First-principles data

Mg3Au2In intermetallic [P4/mmm], (1 0 1) surface plane, 12.5 Å thick film by r2SCAN meta-GGA -> workfunction 3.94 eV
Ta2MoN3 [P-6m2], (11-20) surface, 8.7 Å film by r2SCAN+rVV10 -> workfunction 4.63 eV